Calculated properties

EuAuBi (space group P63/mmc), on the lattice of EuCuBi | r²SCAN (remark: doubtful: the average over energy may be far from the value at the Fermi level itself, and can even change the other way) | DOS within ~0.2 eV of EF 0.625 states/eV per atom | spin polarisation of the electronic states near the Fermi level 94.99 %
Zn4P6N12S (space group No. 217), -1.5% uniaxial deformation along [111] | HSE06 | effective mass of electrons 1.41 mₑ
Sc2SeTe2 (space group R3m), +2.4% biaxial strain in the (0001) plane | r²SCAN+rVV10 | effective mass of electrons 0.66 mₑ
CaPd4In2Sn (space group No. 166) | PET-OMat-S (machine-learned potential) | second-order elastic constant C44 14.57 GPa | Poisson's ratio (Voigt–Reuss–Hill average) 0.383 | vL (polycrystal) 3.656 km s⁻¹ | polycrystalline shear wave velocity 1.592 km s⁻¹ | θD^el 200.4 K
Zr2Ti2Zn (space group Cmmm) | SOGGA | average volume per atom 18.2 A^3/atom
Li2SiTe3 (space group No. 44) | HSE06 | heat of formation -0.61 eV atom⁻¹
BaPb3 (space group R-3m), +0.75% uniaxial strain along [0001] | PBEsol+D3(BJ) | DOS within ~0.4 eV of EF 0.516 states/eV per atom
Ca2TaIr4Si3 (space group No. 115) | PBEsol | heat of formation -0.82 eV atom⁻¹
Hf2CoRh (space group No. 123) | r²SCAN-L | heat of formation -0.58 eV atom⁻¹
Ca2Fe2N3 (space group No. 12), -1.6% uniaxial deformation along [010] | PBEsol | average volume per atom 11.9 A^3/atom
Co2AgNi5 (space group No. 3) | PBEsol | average volume per atom 11.2 A^3/atom
TaMnNiRh (space group No. 119), fixed TaMnIrRh cell | PBEsol | magnetic moment per atom 0.00 μB per atom
AuTlCl4 (space group No. 12) | LDA (remark: doubtful) | hole conductivity effective mass (directional harmonic mean) 1.544 mₑ
Fe3Au2 (space group No. 123) | PBEsol | magnetic moment per atom 1.63 μB per atom
HfSe (space group No. 194) | SOGGA | DOS within ~0.2 eV of EF 0.294 states/eV per atom | shear modulus (VRH average) 97.79 GPa | isotropic Young's modulus in the Voigt–Reuss–Hill (VRH) scheme 239.4 GPa | second-order elastic constant C11 225.6 GPa | second-order elastic constant C12 94.12 GPa | second-order elastic constant C13 97.60 GPa
MgMnGe (space group No. 129) | PBEsol (remark: without LO-TO splitting) | highest optical phonon frequency at Γ 296 cm⁻¹